Relaxed structures from a DFT study of interstitial F at the C core of the 30° Shockley partial in SiC (F-43m)

They can include metastable forms and reference structures, such as a clean host or a free molecule. Learned potentials proposed many of the starting structures, and made any amorphous part.

The defect in the dipole's cell (C288FSi288, charge +1), relaxed in r2SCAN:
577
Lattice="16.4965 -15.1155 0.7512 15.6266 15.1155 -0.6638 0 0 12.3218" pbc="T T T"
C 9.61 7.233 -0.28
C 13.223 4.709 -0.152
Si 20.342 5.344 -0.163
C 20.322 7.224 -0.164
Si 11.408 7.858 -0.193
Si 22.092 7.851 -0.216
C 11.424 9.75 -0.169
C 18.574 4.714 -0.124
Si 15.007 5.337 -0.126
C 14.987 7.223 -0.132
Si 16.767 7.848 -0.124
C 16.769 9.735 -0.095
Si 13.219 10.372 -0.104
Si 18.542 10.356 -0.107
C 18.555 12.243 -0.045
C 13.265 12.262 -0.03
Si 15.061 12.898 -0.006
Si 9.971 -2.272 0.195
Si 20.634 -2.187 0.172
C 22.521 -5.333 0.311
C 24.322 -2.759 0.331
Si 8.258 -4.844 0.389
Si 24.316 -4.679 0.383
C 8.277 -3.025 0.417
C 6.463 -5.397 0.474
Si 4.678 -2.245 0.597
Si 26.148 -2.173 0.654
C 4.684 -0.333 0.738
Si 2.996 0.326 0.77
C 31.674 -0.321 0.857
Si 29.921 0.318 0.905
C 3.233 2.212 0.921
C 26.303 -0.285 0.959
Si 5.056 2.825 0.986
Si 26.523 2.894 1.141
C 5.101 4.712 1.056
C 26.547 4.765 1.175
Si 6.907 5.319 1.179
Si 8.709 7.875 1.234
C 8.754 2.119 1.301
C 24.752 2.349 1.26
C 10.517 4.691 1.315
Si 22.996 5.383 1.293
C 22.985 7.251 1.306
C 7.249 -0.566 1.417
Si 10.558 2.8 1.369
Si 21.273 2.844 1.401
C 15.902 4.708 1.422
C 21.237 4.727 1.368
Si 12.313 5.33 1.372
Si 17.678 5.336 1.416
C 12.302 7.221 1.36
C 17.657 7.221 1.412
Si 14.092 7.849 1.405
Si 19.431 7.843 1.388
C 14.103 9.739 1.436
C 19.426 9.726 1.414
C 23.088 -0.309 1.489
Si 8.96 0.25 1.516
Si 14.258 0.309 1.546
Si 19.601 0.32 1.543
C 14.174 2.192 1.457
C 19.516 2.204 1.461
Si 15.951 2.823 1.464
Si 15.888 10.367 1.457
C 15.925 12.258 1.523
Si 17.703 12.893 1.522
C 12.472 -0.329 1.558
C 17.844 -0.319 1.57
Si 24.727 0.529 1.594
C 14.399 -12.901 1.698
Si 16.181 -12.27 1.678
C 16.232 -10.38 1.733
Si 18.017 -9.752 1.743
C 14.449 -5.348 1.745
Si 16.223 -4.72 1.729
C 16.174 -2.834 1.673
Si 12.603 -2.215 1.68
Si 17.945 -2.203 1.672
Si 12.692 -9.738 1.783
C 12.693 -7.856 1.798
C 18.033 -7.863 1.762
Si 14.467 -7.232 1.763
Si 19.821 -7.237 1.795
C 19.813 -5.347 1.773
Si 10.889 -4.741 1.81
Si 21.599 -4.711 1.822
C 10.846 -2.849 1.757
C 21.558 -2.823 1.757
Si 23.334 -2.158 1.782
C 23.418 -7.888 1.91
Si 9.14 -7.262 1.908
C 9.13 -5.396 1.928
Si 7.363 -2.391 1.934
C 25.22 -5.33 1.96
Si 5.569 -4.781 2.033
Si 27.026 -4.725 2.111
C 5.578 -2.902 2.079
C 27.065 -2.833 2.19
Si 5.711 0.293 2.227
Si 28.881 -2.216 2.269
C 2.166 -0.326 2.307
Si 0.421 0.318 2.344
C 29.027 -0.322 2.424
Si 27.294 0.324 2.509
C 5.971 2.158 2.527
C 27.378 2.225 2.651
Si 25.663 5.381 2.739
Si 7.805 2.743 2.778
Si 23.891 2.946 2.829
C 7.81 4.659 2.755
C 23.878 4.799 2.822
Si 9.605 5.319 2.832
C 9.608 7.225 2.8
C 11.474 2.179 2.946
C 22.164 2.224 2.941
C 13.218 4.704 2.929
Si 20.344 5.346 2.917
C 14.987 7.222 2.948
C 20.324 7.227 2.916
Si 11.404 7.854 2.888
Si 22.095 7.858 2.864
C 11.42 9.749 2.912
Si 22.224 0.332 3.038
C 16.855 2.196 3.014
Si 13.265 2.818 2.977
Si 18.62 2.83 2.995
C 18.575 4.714 2.955
Si 15.003 5.334 2.955
Si 16.768 7.849 2.957
C 16.775 9.738 2.985
Si 13.214 10.371 2.979
Si 18.553 10.363 2.973
C 18.59 12.256 3.03
C 15.176 -0.322 3.094
C 20.487 -0.31 3.11
Si 11.569 0.299 3.092
Si 16.94 0.311 3.089
C 13.256 12.263 3.054
Si 15.05 12.897 3.078
C 17.055 -12.903 3.209
Si 18.849 -12.27 3.223
C 13.508 -2.839 3.221
C 18.856 -2.833 3.237
Si 15.271 -2.207 3.196
C 9.764 -0.357 3.152
Si 13.527 -12.265 3.258
C 13.568 -10.375 3.307
C 18.905 -10.381 3.285
Si 20.7 -9.76 3.338
Si 15.347 -9.748 3.283
C 15.356 -7.861 3.3
C 20.723 -7.865 3.35
Si 17.137 -7.234 3.298
C 11.787 -5.357 3.336
C 17.123 -5.347 3.279
Si 13.555 -4.724 3.283
Si 18.904 -4.719 3.295
Si 9.948 -2.235 3.303
Si 20.63 -2.194 3.256
C 10.036 -7.871 3.421
Si 11.805 -7.238 3.351
Si 22.517 -7.238 3.423
C 22.523 -5.33 3.391
C 24.331 -2.749 3.407
Si 8.226 -4.768 3.479
Si 24.318 -4.676 3.462
C 8.195 -2.855 3.503
C 6.457 -5.381 3.554
Si 4.749 -2.248 3.666
Si 26.178 -2.185 3.732
C 4.899 -0.352 3.781
Si 3.112 0.308 3.843
C 31.646 -0.322 3.947
Si 29.898 0.319 3.998
Si 24.772 0.528 3.959
C 3.25 2.201 4
C 26.417 -0.317 4.051
Si 5.059 2.82 4.067
C 5.101 4.712 4.133
Si 26.537 2.901 4.228
C 24.781 2.342 4.346
C 26.552 4.77 4.258
Si 6.905 5.321 4.258
Si 8.709 7.875 4.313
C 8.746 2.125 4.396
C 10.518 4.692 4.399
C 21.236 4.73 4.449
Si 22.994 5.388 4.38
C 12.303 7.222 4.44
C 22.985 7.256 4.387
C 14.184 2.195 4.533
C 19.514 2.206 4.54
Si 10.552 2.798 4.455
Si 15.957 2.826 4.542
Si 21.27 2.846 4.484
C 15.906 4.71 4.501
Si 12.313 5.331 4.454
Si 17.681 5.339 4.496
C 17.659 7.222 4.492
Si 19.433 7.847 4.469
Si 14.093 7.85 4.485
C 14.106 9.74 4.515
C 19.428 9.728 4.497
Si 15.891 10.368 4.536
C 12.529 -0.329 4.62
C 17.837 -0.318 4.648
C 23.195 -0.273 4.594
Si 14.285 0.31 4.614
Si 19.59 0.32 4.629
C 15.931 12.259 4.597
Si 17.714 12.896 4.592
C 14.392 -12.901 4.78
Si 16.175 -12.268 4.761
C 16.229 -10.379 4.815
Si 18.015 -9.748 4.825
C 18.033 -7.859 4.842
Si 14.468 -7.231 4.844
C 14.449 -5.346 4.825
Si 16.222 -4.719 4.809
C 10.862 -2.863 4.822
C 16.173 -2.834 4.752
C 21.574 -2.809 4.836
Si 12.615 -2.215 4.751
Si 17.942 -2.202 4.752
Si 8.914 0.258 4.778
Si 12.695 -9.735 4.865
C 12.694 -7.854 4.881
Si 19.821 -7.233 4.876
C 19.816 -5.341 4.854
Si 10.895 -4.744 4.881
Si 21.605 -4.703 4.902
Si 23.363 -2.139 4.869
C 23.417 -7.886 4.989
Si 9.14 -7.259 4.971
C 9.133 -5.393 4.976
C 25.219 -5.33 5.04
Si 5.572 -4.773 5.122
Si 7.334 -2.306 5.133
Si 27.023 -4.726 5.196
C 5.575 -2.904 5.18
C 27.059 -2.834 5.284
Si 28.874 -2.209 5.358
C 2.187 -0.323 5.353
Si 0.437 0.317 5.402
Si 5.708 0.292 5.405
C 29.001 -0.315 5.528
Si 27.246 0.337 5.61
C 5.954 2.179 5.612
C 7.336 -0.492 5.678
C 27.377 2.23 5.738
C 7.809 4.675 5.836
Si 25.658 5.386 5.82
Si 7.798 2.765 5.857
Si 23.897 2.907 5.898
C 23.882 4.78 5.897
Si 9.607 5.328 5.91
C 9.61 7.232 5.88
Si 22.095 7.861 5.945
C 11.508 2.188 6.021
C 22.161 2.227 6.017
C 13.228 4.714 6.009
C 18.577 4.716 6.036
Si 15.01 5.341 6.034
Si 20.345 5.348 5.997
C 14.991 7.226 6.028
C 20.325 7.228 5.997
Si 11.407 7.857 5.968
Si 16.771 7.852 6.037
C 11.425 9.75 5.992
Si 22.257 0.345 6.101
C 16.86 2.2 6.094
Si 13.283 2.83 6.053
Si 18.623 2.833 6.075
C 16.774 9.739 6.066
Si 13.22 10.372 6.057
Si 18.55 10.363 6.052
C 18.571 12.25 6.111
C 13.267 12.263 6.131
C 9.985 -0.364 6.205
C 15.19 -0.318 6.176
C 20.502 -0.303 6.174
Si 11.681 0.304 6.155
Si 16.946 0.314 6.171
Si 15.063 12.899 6.156
C 17.058 -12.902 6.285
Si 13.526 -12.265 6.343
Si 18.852 -12.271 6.299
C 13.509 -2.837 6.303
C 18.858 -2.829 6.316
Si 15.274 -2.204 6.277
Si 20.633 -2.187 6.332
C 13.569 -10.375 6.389
C 18.906 -10.382 6.362
Si 20.701 -9.761 6.416
Si 15.347 -9.748 6.365
C 15.357 -7.86 6.381
C 20.722 -7.866 6.43
Si 11.802 -7.234 6.433
Si 17.138 -7.232 6.379
C 11.783 -5.352 6.419
C 17.124 -5.345 6.359
Si 13.554 -4.722 6.364
Si 18.905 -4.716 6.376
Si 9.995 -2.254 6.372
C 10.027 -7.853 6.503
Si 22.516 -7.237 6.502
C 22.52 -5.331 6.471
Si 8.257 -4.815 6.545
Si 24.315 -4.678 6.543
C 8.279 -2.992 6.547
C 24.321 -2.758 6.491
C 6.467 -5.388 6.633
Si 4.705 -2.229 6.74
Si 26.148 -2.172 6.815
C 4.735 -0.334 6.861
Si 3.045 0.322 6.929
C 31.676 -0.321 7.02
C 26.301 -0.285 7.12
Si 29.922 0.319 7.067
C 3.236 2.213 7.085
Si 5.057 2.826 7.142
C 5.1 4.718 7.218
Si 26.523 2.894 7.303
C 26.547 4.766 7.337
Si 6.905 5.331 7.337
C 7.384 -0.489 7.409
C 24.752 2.35 7.421
Si 8.71 7.88 7.393
C 8.801 2.155 7.452
Si 10.584 2.823 7.522
C 10.534 4.711 7.475
C 21.239 4.732 7.529
Si 12.324 5.343 7.532
Si 22.998 5.39 7.454
C 12.309 7.231 7.521
C 22.987 7.261 7.467
Si 19.438 7.854 7.548
C 23.087 -0.308 7.649
C 14.197 2.203 7.614
C 19.519 2.208 7.622
Si 15.965 2.832 7.622
Si 21.274 2.848 7.562
C 15.912 4.717 7.582
Si 17.686 5.344 7.576
C 17.664 7.228 7.572
Si 14.098 7.856 7.565
C 14.109 9.745 7.597
C 19.437 9.737 7.574
Si 15.894 10.372 7.617
C 12.577 -0.322 7.712
C 17.847 -0.315 7.73
Si 9.035 0.28 7.654
Si 14.314 0.316 7.704
Si 19.603 0.322 7.704
C 15.934 12.262 7.683
Si 17.719 12.896 7.677
Si 16.181 -12.269 7.84
C 16.176 -2.831 7.833
Si 12.628 -2.208 7.84
Si 17.946 -2.201 7.833
Si 24.726 0.53 7.754
C 14.4 -12.901 7.86
C 16.231 -10.38 7.895
Si 18.016 -9.751 7.906
Si 12.692 -9.737 7.944
C 18.033 -7.862 7.923
Si 14.468 -7.231 7.924
C 14.45 -5.346 7.905
C 19.812 -5.345 7.935
Si 16.224 -4.717 7.89
C 10.87 -2.853 7.92
C 21.557 -2.821 7.918
Si 23.334 -2.157 7.942
C 12.694 -7.856 7.96
Si 19.82 -7.235 7.957
Si 10.898 -4.736 7.972
Si 21.599 -4.71 7.983
Si 7.368 -2.284 8.027
C 23.417 -7.879 8.07
Si 9.14 -7.245 8.069
C 9.131 -5.371 8.086
C 25.221 -5.326 8.12
Si 5.581 -4.755 8.189
C 5.599 -2.879 8.231
Si 27.027 -4.723 8.271
Si 5.813 0.28 8.305
C 27.065 -2.831 8.35
Si 28.881 -2.214 8.429
C 2.184 -0.324 8.459
Si 0.435 0.317 8.501
C 29.026 -0.321 8.584
Si 27.293 0.325 8.67
C 6 2.162 8.67
C 27.378 2.226 8.812
Si 7.83 2.776 8.907
C 7.82 4.681 8.908
Si 25.663 5.385 8.899
Si 23.892 2.949 8.99
C 23.879 4.802 8.982
Si 9.617 5.338 8.985
C 9.613 7.238 8.96
Si 11.409 7.863 9.047
Si 22.1 7.873 9.024
C 11.518 2.205 9.1
C 22.165 2.227 9.102
Si 13.293 2.838 9.131
C 13.234 4.721 9.089
C 18.579 4.72 9.116
Si 15.015 5.345 9.114
Si 20.348 5.352 9.078
C 14.995 7.231 9.109
C 20.33 7.237 9.077
Si 16.775 7.856 9.117
C 16.782 9.745 9.146
C 11.423 9.756 9.073
Si 13.218 10.375 9.138
Si 18.561 10.37 9.131
C 9.962 -0.326 9.223
Si 11.688 0.321 9.21
Si 22.224 0.334 9.2
C 16.862 2.202 9.176
Si 18.625 2.835 9.157
C 13.259 12.266 9.214
C 18.604 12.262 9.191
Si 15.054 12.899 9.236
C 15.196 -0.316 9.268
C 20.486 -0.308 9.273
Si 16.951 0.315 9.258
C 17.059 -12.902 9.37
Si 13.527 -12.265 9.419
Si 18.853 -12.271 9.381
C 18.907 -10.382 9.447
Si 15.347 -9.748 9.444
C 17.122 -5.345 9.441
Si 13.559 -4.723 9.445
C 13.517 -2.837 9.388
C 18.855 -2.831 9.4
Si 15.279 -2.203 9.361
Si 20.63 -2.192 9.418
C 13.568 -10.375 9.469
Si 20.702 -9.76 9.498
C 15.357 -7.859 9.461
C 20.724 -7.864 9.512
Si 11.807 -7.236 9.512
Si 17.137 -7.232 9.459
C 11.792 -5.357 9.498
Si 18.904 -4.717 9.457
Si 9.983 -2.207 9.451
C 10.036 -7.864 9.579
Si 22.518 -7.235 9.584
C 22.523 -5.328 9.552
Si 8.231 -4.724 9.634
Si 24.319 -4.674 9.622
C 24.331 -2.748 9.568
C 6.465 -5.359 9.715
C 8.199 -2.779 9.654
Si 4.766 -2.23 9.813
Si 26.178 -2.184 9.893
C 4.93 -0.34 9.924
Si 3.129 0.305 9.989
C 31.649 -0.321 10.102
F 7.594 -0.048 10.126
Si 24.772 0.528 10.119
C 26.417 -0.317 10.212
Si 29.901 0.319 10.156
C 3.262 2.2 10.158
Si 5.075 2.814 10.202
C 5.11 4.707 10.292
Si 26.537 2.902 10.387
C 26.552 4.771 10.417
Si 6.911 5.324 10.414
C 8.815 2.203 10.537
C 24.781 2.343 10.506
Si 22.995 5.391 10.54
C 22.986 7.26 10.547
Si 8.711 7.879 10.474
Si 21.27 2.847 10.646
Si 10.601 2.851 10.604
C 10.539 4.725 10.555
C 21.236 4.731 10.61
Si 12.328 5.349 10.611
C 12.311 7.234 10.601
Si 19.435 7.848 10.63
Si 14.098 7.857 10.645
Si 9.107 0.382 10.651
C 14.188 2.199 10.697
C 19.514 2.207 10.703
Si 15.961 2.829 10.705
C 15.909 4.714 10.663
Si 17.683 5.341 10.657
C 17.661 7.225 10.653
C 14.109 9.745 10.675
C 19.43 9.732 10.66
Si 15.893 10.371 10.695
Si 17.714 12.896 10.748
C 12.536 -0.325 10.794
C 17.838 -0.316 10.818
C 23.195 -0.272 10.755
Si 14.293 0.313 10.788
Si 19.591 0.321 10.795
C 15.933 12.261 10.757
C 14.393 -12.901 10.941
Si 16.177 -12.268 10.92
C 16.174 -2.832 10.918
Si 12.622 -2.213 10.915
Si 17.943 -2.201 10.917
C 16.23 -10.379 10.976
Si 12.695 -9.734 11.026
Si 18.015 -9.748 10.985
C 12.695 -7.854 11.042
C 18.033 -7.859 11.003
Si 14.468 -7.23 11.006
Si 19.822 -7.233 11.038
C 14.449 -5.345 10.989
C 19.816 -5.341 11.015
Si 10.898 -4.743 11.04
Si 16.223 -4.718 10.973
C 10.866 -2.858 10.981
C 21.574 -2.808 10.998
Si 23.363 -2.139 11.03
Si 9.14 -7.253 11.128
C 9.132 -5.382 11.131
Si 21.605 -4.703 11.064
C 23.419 -7.884 11.151
C 25.22 -5.327 11.201
Si 5.575 -4.776 11.285
Si 7.342 -2.335 11.339
Si 27.025 -4.724 11.357
C 5.565 -2.893 11.353
C 27.06 -2.833 11.444
Si 28.875 -2.208 11.518
C 2.186 -0.322 11.504
Si 0.434 0.317 11.556
Si 5.636 0.326 11.587
C 29.002 -0.314 11.687
Si 27.247 0.337 11.77
C 5.976 2.175 11.771
C 27.377 2.23 11.898
Si 7.821 2.762 12.009
C 7.814 4.669 11.994
Si 25.658 5.385 11.978
Si 23.897 2.906 12.058
C 23.882 4.779 12.057
Si 9.611 5.331 12.07
C 11.489 2.185 12.182
C 22.161 2.226 12.178
Si 13.276 2.823 12.216
Si 18.62 2.83 12.238
C 6.983 -0.687 12.329
C 9.818 -0.365 12.285
C 20.503 -0.304 12.337
Si 11.611 0.299 12.291
Si 16.938 0.312 12.341
Si 22.258 0.344 12.263
C 16.854 2.197 12.259
C 17.061 -12.903 12.443
Si 15.27 -2.205 12.443
C 15.173 -0.32 12.352
Si 13.526 -12.265 12.503
Si 18.855 -12.27 12.453
C 13.569 -10.375 12.55
C 18.908 -10.382 12.521
Si 15.347 -9.748 12.525
C 15.358 -7.86 12.542
Si 17.138 -7.233 12.54
C 17.124 -5.346 12.521
Si 13.552 -4.722 12.527
Si 18.905 -4.717 12.537
C 13.504 -2.836 12.471
C 18.859 -2.83 12.478
Si 20.704 -9.765 12.574
C 20.724 -7.869 12.59
Si 11.801 -7.234 12.593
C 11.781 -5.351 12.58
C 10.027 -7.855 12.659
Si 22.518 -7.24 12.664
